Simulation summary

Formula & System & Method & Remark & Thermochemical threshold energy at 0 K [eV] \\
\hline
gas-phase dissociative electron attachment e⁻ + SbH2(OMe) → SbH(OMe)⁻ + H & - & B2GP-PLYP-D3(BJ)//ωB97X-D3(BJ) & not checked against measurements & 1.50 \\
Cl⁻ production by DEA to gas-phase WOCl with WO as the neutral fragment & - & PBE0-D3(BJ)//ωB97X-D3(BJ) & not checked against measurements; a ground state's spin is unsure & 1.20 \\
O⁻ production by DEA to gas-phase AsO$_{2}$H with As(O)H as the neutral fragment & - & r2SCAN-D4//ωB97X-D3(BJ) & not checked against measurements & 2.28 \\
gas-phase ion-pair formation e⁻ + IrCp(CO)(PH3) → Ir(CO)(PH3)⁺ + Cp⁻ + e⁻ & - & PBE0-D3(BJ)//ωB97X-D3(BJ) & not checked against measurements & 9.76 \\
dissociative attachment of an electron to an isolated B(SiH$_{3}$) molecule yielding SiH$_{3}$⁻ and atomic B & - & ωB97M-V//ωB97X-D3(BJ) & not checked against measurements; a structure keeps a stray imaginary mode & 1.13 \\
gas-phase dissociative electron attachment e⁻ + MgMe(NH2) → MgMe⁻ + NH2 & - & r2SCAN-D4//ωB97X-D3(BJ) & not checked against measurements & 2.62 \\
gas-phase dissociative electron attachment e⁻ + GeCl3(NMe2) → GeCl3 + NMe2⁻ & - & ωB97M-V//ωB97X-D3(BJ) & not checked against measurements & 2.58 \\
Cl⁺ fragment ion production via e⁻ + IrCl(CO) → Ir(CO) + Cl⁺ + 2e⁻ in the gas phase & - & B2GP-PLYP-D3(BJ)//ωB97X-D3(BJ) & not checked against measurements & 16.15 \\
the gas-phase dissociative electron attachment e⁻ + RuEt → Ru + C2H5⁻ & - & CCSD(T)//ωB97X-D3(BJ) & not checked against measurements; a species has a lower, rearranged form; an atom's spin-orbit lowering may be too small & 2.33 \\
the gas-phase dissociative electron attachment e⁻ + BFCl → BF + Cl⁻ & - & ωB97M-V//ωB97X-D3(BJ) & not checked against measurements & -0.83 \\
gas-phase ion-pair formation e⁻ + In(hfac) → In⁺ + hfac⁻ + e⁻ & hfac: hexafluoroacetylacetonato & ωB97M-V//ωB97X-D3(BJ) & not checked against measurements & 5.99 \\
I⁻ production by DEA to gas-phase FeI$_{2}$ with FeI as the neutral fragment & - & B2GP-PLYP-D3(BJ)//ωB97X-D3(BJ) & not checked against measurements; a ground state's spin is unsure & 0.44 \\
gas-phase dissociative ionization e⁻ + SnMe2(OH) → SnMe2⁺ + OH + 2 e⁻ & - & B2GP-PLYP-D3(BJ)//ωB97X-D3(BJ) & not checked against measurements & 10.45 \\
gas-phase dissociative ionization e⁻ + ZrCl3(NHMe) → ZrCl3⁺ + NHMe + 2 e⁻ & - & ωB97M-V//ωB97X-D3(BJ) & not checked against measurements & 11.89 \\
gas-phase reaction e + C$_{2}$H$_{5}$I → CH$_{3}$⁺ + CH$_{2}$I + 2e & parent molecule: iodoethane & PBE0-D3(BJ)//ωB97X-D3(BJ) & - & 13.71 \\
electron-induced dipolar dissociation of gaseous IrI(CO)3 into I⁻ and Ir(CO)3⁺ & - & r2SCAN-D4//ωB97X-D3(BJ) & not checked against measurements & 7.86 \\
the gas-phase dissociative electron attachment e⁻ + AcOH → CH3CO + OH⁻ & parent molecule: acetic acid & PBE0-D3(BJ)//ωB97X-D3(BJ) & not checked against measurements & 3.03 \\
gas-phase dissociative ionization e⁻ + Hf(NH2)2(NMe2) → Hf(NH2)(NMe2)⁺ + NH2 + 2 e⁻ & - & ωB97M-V//ωB97X-D3(BJ) & not checked against measurements & 10.37 \\
the gas-phase dissociative electron attachment e⁻ + IrCp(C2H4)2 → Ir(C2H4)2⁻ + Cp & - & PBE0-D3(BJ)//ωB97X-D3(BJ) & not checked against measurements & 2.95 \\
gas-phase dissociative ionization e⁻ + ZnH(SMe) → ZnH⁺ + SMe + 2 e⁻ & - & CCSD(T)//ωB97X-D3(BJ) & not checked against measurements & 11.27 \\
electron-impact ion-pair formation from gas-phase IrBr(CO)$_{2}$ producing IrBr(CO)⁻ and CO⁺ & - & r2SCAN-D4//ωB97X-D3(BJ) & not checked against measurements & 13.46 \\
gas-phase dissociative ionization e⁻ + SiCl2(OSiMe3) → SiCl(OSiMe3)⁺ + Cl + 2 e⁻ & - & PBE0-D3(BJ)//ωB97X-D3(BJ) & not checked against measurements & 11.49 \\
gas-phase dissociative ionization e⁻ + BMe → B + CH3⁺ + 2 e⁻ & - & ωB97M-V//ωB97X-D3(BJ) & not checked against measurements & 13.79 \\
gas-phase ion-pair formation e⁻ + LaCl2(NHMe) → LaCl(NHMe)⁺ + Cl⁻ + e⁻ & - & ωB97M-V//ωB97X-D3(BJ) & not checked against measurements & 7.11 \\